First-principles data

bare Rh(111), ordered monolayer of the phosphonic acid C6H2F5O3P (R-PO(OH)2 → RPO3H* + ½ H2, R = pentafluorophenyl)
functional: optB88-vdW on rev-vdW-DF2 geometries
remark: this kind of calculation missed its lab check
SAM packing density with the lowest energy per adsorbate (2.68 vs 3.22 vs 4.02): 4.02 molecules/nm²

bare rutile SnO2(110), ordered monolayer of the thiol C12H23F3S (R-SH → RS* + H*, R = 12,12,12-trifluorododecyl, H* on a surface anion)
functional: BEEF-vdW on rev-vdW-DF2 geometries
remark: this kind of calculation missed its lab check; sensitive to the slab's thickness
SAM packing density with the lowest energy per adsorbate (2.33 vs 3.11 vs 4.66): 2.33 molecules/nm²

bare tetragonal W2N(001), of the β-Mo2N type, ordered monolayer of the carboxylic acid C19H38O2 (R-COOH → RCOO* + ½ H2, R = octadecyl)
functional: BEEF-vdW on rev-vdW-DF2 geometries
remark: this kind of calculation missed its lab check
surface coverage giving the lowest energy per molecule, out of 3.64 and 5.46: 3.64 molecules/nm²

adsorbate-free RuAl(110), ordered monolayer of the phosphonic acid C12H27O3P (R-PO(OH)2 → RPO3H* + ½ H2, R = dodecyl)
functional: optB88-vdW on rev-vdW-DF2 geometries
remark: this kind of calculation missed its lab check; r2SCAN+rVV10's magnetism here may be an artefact
surface coverage giving the lowest energy per molecule, out of 3.19 and 3.99: 3.19 molecules/nm²

bare (001) surface of the monoclinic polymorph of WO<sub>3</sub>, ordered monolayer of the thiol C11H25NS (R-SH → RS* + H*, R = 11-aminoundecyl, H* on a surface anion)
functional: r2SCAN+rVV10 on rev-vdW-DF2 geometries
remark: this kind of calculation missed its lab check; at one density or more, protons moved, so the layer isn't quite the equation's product
surface coverage giving the lowest energy per molecule, out of 1.84 and 3.69: 3.69 molecules/nm²

pristine Co(0001), ordered monolayer of the phosphonic acid C18H39O3P (R-PO(OH)2 → RPO3H* + ½ H2, R = octadecyl)
functional: BEEF-vdW on rev-vdW-DF2 geometries
remark: this kind of calculation missed its lab check
SAM packing density with the lowest energy per adsorbate (3.17 vs 3.81 vs 4.76): 4.76 molecules/nm²

adsorbate-free RuO<sub>2</sub>(110), ordered monolayer of the sulfonic acid C12H26O3S (R-SO3H → RSO3* + H*, R = dodecyl, H* on a surface anion)
functional: rev-vdW-DF2
remark: this kind of calculation missed its lab check; r2SCAN+rVV10's magnetism here may be an artefact; at one density or more, not every molecule is bonded to the surface; at one density or more, protons moved, so the layer isn't quite the equation's product; at one density or more, without spin, though the layer may be magnetic
SAM packing density with the lowest energy per adsorbate (2.55 vs 3.4 vs 5.1): 2.55 molecules/nm²

bare monoclinic ZrO2(001), ordered monolayer of the alcohol C8H18O (R-OH → RO* + H*, R = octyl, H* on a surface anion)
functional: r2SCAN+rVV10 on rev-vdW-DF2 geometries
remark: this kind of calculation missed its lab check
surface coverage giving the lowest energy per molecule, out of 2.48 and 3.73: 2.48 molecules/nm²

fully H-terminated diamond (111), i.e. one H atop each top-layer C, ordered monolayer of the alkene C6H12 (C-H* + R-CH=CH2 → C-CH2CH2R*, R = butyl)
functional: optB88-vdW on rev-vdW-DF2 geometries
remark: this kind of calculation missed its lab check
SAM packing density with the lowest energy per adsorbate (3.65 vs 4.56 vs 5.21): 4.56 molecules/nm²

bare CoSi2(111), ending in a Si-Co-Si trilayer, ordered monolayer of the carboxylic acid C19H38O2 (R-COOH → RCOO* + ½ H2, R = octadecyl)
functional: BEEF-vdW on rev-vdW-DF2 geometries
remark: this kind of calculation missed its lab check
SAM packing density with the lowest energy per adsorbate (3.28 vs 4.1 vs 5.47): 4.10 molecules/nm²

pristine Pt(111), ordered monolayer of the phosphonic acid C11H26NO3P (R-PO(OH)2 → RPO3H* + ½ H2, R = 11-aminoundecyl)
functional: r2SCAN+rVV10 on rev-vdW-DF2 geometries
remark: this kind of calculation missed its lab check; at one density or more, includes a rearrangement of the surface
SAM packing density with the lowest energy per adsorbate (3.75 vs 4.28 vs 5): 5.00 molecules/nm²

bare tetragonal SrTiO3(001), SrO-ended, ordered monolayer of the thiol C6H6S (R-SH → RS* + H*, R = phenyl, H* on a surface anion)
functional: optB88-vdW on rev-vdW-DF2 geometries
remark: this kind of calculation missed its lab check; at one density or more, protons moved, so the layer isn't quite the equation's product
SAM packing density with the lowest energy per adsorbate (2.2 vs 3.3 vs 4.95): 2.20 molecules/nm²

adsorbate-free NiAl(110), ordered monolayer of the carboxylic acid C12H25NO2 (R-COOH → RCOO* + ½ H2, R = 11-aminoundecyl)
functional: rev-vdW-DF2
remark: this kind of calculation missed its lab check
surface coverage giving the lowest energy per molecule, out of 3.46 and 4.33: 4.33 molecules/nm²

bare Au(111), ordered monolayer of the carboxylic acid C13H23F3O2 (R-COOH → RCOO* + ½ H2, R = 12,12,12-trifluorododecyl)
functional: r2SCAN+rVV10 on rev-vdW-DF2 geometries
remark: this kind of calculation missed its lab check; without the herringbone reconstruction
SAM packing density with the lowest energy per adsorbate (3.43 vs 3.92 vs 4.58): 4.58 molecules/nm²

adsorbate-free TiN(100), ordered monolayer of the thiol C6H5F9S (R-SH → RS* + ½ H2, R = 1H,1H,2H,2H-perfluorohexyl)
functional: BEEF-vdW on rev-vdW-DF2 geometries
remark: this kind of calculation missed its lab check
SAM packing density with the lowest energy per adsorbate (2.8 vs 3.2 vs 3.74): 2.80 molecules/nm²

bare Cu(110), ordered monolayer of the amine C6H7N (R-NH2 → RNH2*, R = phenyl)
functional: r2SCAN+rVV10 on rev-vdW-DF2 geometries
remark: this kind of calculation missed its lab check
SAM packing density with the lowest energy per adsorbate (3.19 vs 3.72 vs 4.46): 3.19 molecules/nm²

bare rutile TiO2(110), ordered monolayer of the alcohol C18H38O (R-OH → RO* + H*, R = octadecyl, H* on a surface anion)
functional: optB88-vdW on rev-vdW-DF2 geometries
remark: this kind of calculation missed its lab check; sensitive to the slab's thickness; at one density or more, not every molecule is bonded to the surface; at one density or more, protons moved, so the layer isn't quite the equation's product
SAM packing density with the lowest energy per adsorbate (2.61 vs 3.49 vs 5.23): 3.49 molecules/nm²

bare wurtzite ZnO(10-10), ordered monolayer of the carboxylic acid C7H6O2 (R-COOH → RCOO* + H*, R = phenyl, H* on a surface anion)
functional: optB88-vdW on rev-vdW-DF2 geometries
remark: this kind of calculation missed its lab check
SAM packing density with the lowest energy per adsorbate (2.39 vs 2.98 vs 3.98): 2.98 molecules/nm²

pristine Ir(111), ordered monolayer of the thiol C12H23F3S (R-SH → RS* + ½ H2, R = 12,12,12-trifluorododecyl)
functional: rev-vdW-DF2
remark: this kind of calculation missed its lab check
SAM packing density with the lowest energy per adsorbate (3.14 vs 3.93 vs 4.49): 3.14 molecules/nm²

bare Mo(110), ordered monolayer of the thiol C11H25NS (R-SH → RS* + ½ H2, R = 11-aminoundecyl)
functional: rev-vdW-DF2
remark: this kind of calculation missed its lab check
SAM packing density with the lowest energy per adsorbate (3.58 vs 4.09 vs 4.77): 3.58 molecules/nm²

pristine Ni(111), ordered monolayer of the amine C6H7N (R-NH2 → RNH2*, R = phenyl)
functional: rev-vdW-DF2
remark: this kind of calculation missed its lab check
SAM packing density with the lowest energy per adsorbate (3.21 vs 3.85 vs 4.81): 3.21 molecules/nm²

unpassivated (010) face of β-Ga<sub>2</sub>O<sub>3</sub>, ordered monolayer of the sulfonic acid C12H26O3S (R-SO3H → RSO3* + H*, R = dodecyl, H* on a surface anion)
functional: BEEF-vdW on rev-vdW-DF2 geometries
remark: this kind of calculation missed its lab check
SAM packing density with the lowest energy per adsorbate (1.46 vs 2.91 vs 4.37): 1.46 molecules/nm²

clean rutile GeO<sub>2</sub>(110) slab, ordered monolayer of the alcohol C12H26O (R-OH → RO* + H*, R = dodecyl, H* on a surface anion)
functional: optB88-vdW on rev-vdW-DF2 geometries
remark: this kind of calculation missed its lab check; sensitive to the slab's thickness; at one density or more, protons moved, so the layer isn't quite the equation's product
SAM packing density with the lowest energy per adsorbate (2.8 vs 3.74 vs 4.2): 2.80 molecules/nm²

bare GaN(10-10), ordered monolayer of the carboxylic acid C11H5F17O2 (R-COOH → RCOO* + H*, R = 1H,1H,2H,2H-perfluorodecyl, H* on a surface anion)
functional: BEEF-vdW on rev-vdW-DF2 geometries
remark: this kind of calculation missed its lab check
SAM packing density with the lowest energy per adsorbate (2.03 vs 2.43 vs 3.04): 3.04 molecules/nm²